Computed values

Q: What does r2SCAN+rVV10 give for the reaction Ni* + 3 CO(g) → Ni(CO)3(g) at the added Ni atom (originally bonded to 3 Ni) on (111) surface of nickel with one adatom (1.30 nm² cell) (remark: not checked against measurements)?
A: The energy of the overall reaction per atom removed is -2.76 eV.

Q: What does rev-vdW-DF2//r2SCAN+rVV10 give for the reaction Cu* + Br* + TMEDA(g) → Cu vacancy + CuBr(TMEDA)(g) (TMEDA = tetramethylethylenediamine) at a top Cu atom (originally bonded to 3 Br) on CuBr (110) surface (1.78 nm² cell) (remark: not checked against measurements; the whole slab distorted, so it may not be the real surface)?
A: The energy of the overall reaction per atom removed is 0.44 eV.

Q: What does rev-vdW-DF2//r2SCAN+rVV10 give for the reaction Hf* + 4 F* + 4 HI(g) → Hf vacancy + HfI4(g) + 4 HF(g) at a top Hf atom (originally bonded to 6 F) on HfOF$_{2}$ in the amorphous phase (1.39 nm² cell) (remark: r2SCAN+rVV10 missed its lab check on which materials etch; one site of one small amorphous model)?
A: The energy of the overall reaction per atom removed is 3.68 eV.

Task: estimate the HSE06-D3(BJ)//r2SCAN+rVV10 result for the etch reaction 1/2 Ga2O3(s) + 3 HCl(g) + NMe3(g) → GaCl3(NMe3)(g) + 1.5 H2O(g) of periodic bulk crystal of Ga$_{2}$O$_{3}$ (C2/m) (remark: only r2SCAN+rVV10 has a lab check's verdict).
Answer: energy of the overall reaction per atom removed -1.78 eV

Task: estimate the HSE06-D3(BJ)//r2SCAN+rVV10 result for the reaction Sn* + 4 F* + Ga(NMe2)3(g) → Sn vacancy + SnF3(NMe2)(g) + GaF(NMe2)2(g) at a top Sn atom (originally bonded to 5 O and 1 F) on fluorinated rutile SnO2(110), with 9.3 F per nm² (1.29 nm² cell) (remark: r2SCAN+rVV10 missed its lab check on which materials etch; sensitive to the slab's thickness).
Answer: energy of the overall reaction per atom removed 5.30 eV

Task: estimate the ωB97M-V//r2SCAN+rVV10 result for the etch reaction SrF2(s) + NH3(g) → SrF2(NH3)(g) of bulk SrF2 (Fm-3m) (remark: only r2SCAN+rVV10 has a lab check's verdict).
Answer: energy of the overall reaction per atom removed 3.78 eV

Task: estimate the ωB97M-V//r2SCAN+rVV10 result for the reaction Ca* + 2 F* + Ga(NMe2)3(g) → Ca vacancy + CaF(NMe2)(g) + GaF(NMe2)2(g) at a top Ca atom (originally bonded to 7 F) on CaF$_{2}$ (111) surface (1.52 nm² cell) (remark: r2SCAN+rVV10 missed its lab check on which materials etch).
Answer: energy of the overall reaction per atom removed 7.64 eV

Task: estimate the r2SCAN+rVV10 result for the reaction Sn* + 4 F* + PEt3(g) → Sn vacancy + SnF4(PEt3)(g) at a top Sn atom (originally bonded to 6 F) on SnF$_{4}$ (001) surface (1.65 nm² cell) (remark: not checked against measurements).
Answer: energy of the overall reaction per atom removed 2.84 eV

Q: What does ωB97M-V//r2SCAN+rVV10 give for the etch reaction MnCl2(s) + NH3(g) → MnCl(NH2)(g) + HCl(g) of periodic bulk crystal of MnCl$_{2}$ (R-3m) (remark: only r2SCAN+rVV10 has a lab check's verdict)?
A: The energy of the overall reaction per atom removed is 3.81 eV.

Q: What does RPBE//r2SCAN+rVV10 give for the reaction Cr* + 3 F* + 3 Hacac(g) → Cr vacancy + Cr(acac)3(g) + 3 HF(g) at a top Cr atom (originally bonded to 5 F) on CrF$_{3}$(01$\bar{1}$2) surface at its five-coordinated site (1.27 nm² cell) (remark: r2SCAN+rVV10 missed its lab check on which materials etch; includes a rearrangement of the surface; its electronic state is in doubt)?
A: The energy of the overall reaction per atom removed is 2.02 eV.

Q: What does RPBE//r2SCAN+rVV10 give for the reaction Fe* + 3 F* + Sn(acac)2(g) → Fe vacancy + FeF2(acac)(g) + SnF(acac)(g) at a top Fe atom (originally bonded to 5 F) on FeF$_{3}$(01$\bar{1}$2) surface at its five-coordinated site (1.33 nm² cell) (remark: r2SCAN+rVV10 missed its lab check on which materials etch)?
A: The energy of the overall reaction per atom removed is 1.28 eV.

Q: What does ωB97M-V//r2SCAN+rVV10 give for the reaction Pb* + 2 F* + 2 Zn(C2H5)2(g) → Pb vacancy + Pb(C2H5)2(g) + 2 ZnF(C2H5)(g) at a top Pb atom (originally bonded to 7 F) on beta-PbF$_{2}$ (111) (1.35 nm² cell) (remark: r2SCAN+rVV10 missed its lab check on which materials etch; may include a rearrangement of the surface; the vacancy's form may be peculiar to r2SCAN+rVV10)?
A: The energy of the overall reaction per atom removed is 3.40 eV.

Task: estimate the ωB97M-V//r2SCAN+rVV10 result for the reaction Al* + 3 F* + Hacnac(g) → AlF2(acnac)(g) + HF(g) (acnac = 4-iminopent-2-en-2-olate) at the added Al atom (originally bonded to 5 F) on defective α-AlF$_{3}$(01$\bar{1}$2) surface with one AlF$_{3}$ added as an ad-unit (1.92 nm² cell) (remark: r2SCAN+rVV10 missed its lab check on which materials etch).
Answer: energy of the overall reaction per atom removed 2.25 eV

Task: estimate the RPBE//r2SCAN+rVV10 result for the reaction Zr* + 4 F* + 2 PEt3(g) → Zr vacancy + ZrF4(PEt3)2(g) at a top Zr atom (originally bonded to 6 F; already out on the surface, 6.4 Å from its lattice site) on fluorinated m-ZrO$_{2}$($\bar{1}$11) with 18.0 F/nm² (in a rebuilt form of the surface, 1.33 nm² cell) (remark: not checked against measurements; the surface has many rebuilt forms, and lower ones may exist; the surface is metastable, as it has a lower form).
Answer: energy of the overall reaction per atom removed 0.29 eV

Q: What does RPBE//r2SCAN+rVV10 give for the reaction Ti* + 4 F* + 4 HI(g) → Ti vacancy + TiI4(g) + 4 HF(g) at a top Ti atom (originally bonded to 4 O and 2 F) on fluorinated anatase TiO$_{2}$(101) (10.3 F nm⁻²) (1.16 nm² cell) (remark: r2SCAN+rVV10 missed its lab check on which materials etch)?
A: The energy of the overall reaction per atom removed is 2.47 eV.

Q: What does HSE06-D3(BJ)//r2SCAN+rVV10 give for the reaction Y* + 3 F* + 3 Hhfac(g) → Y(hfac)3(g) + 3 HF(g) at the added Y atom (originally bonded to 6 F) on YF$_{3}$(010) with one added YF$_{3}$ unit (1.66 nm² cell) (remark: r2SCAN+rVV10 missed its lab check on which materials etch)?
A: The energy of the overall reaction per atom removed is 1.45 eV.